Computed values

Li<sub>32</sub>Ta<sub>31</sub>SbO<sub>64</sub> (#187) by r²SCAN -> formation energy per atom -2.5 eV per atom
Mn<sub>3</sub>Fe<sub>2</sub>Si<sub>3</sub> (0001) surface (#193) by RPBE (remark: on (0001), O next to Fe, H to Fe and Mn) -> dissociative adsorption barrier of gas-phase H<sub>2</sub>O (RPBE) 0.36 eV, DFT-RPBE H<sub>2</sub>O dissociation barrier relative to the adsorbed molecule 0.89 eV, H<sub>2</sub>O dissociation TS energy (RPBE) 0.36 eV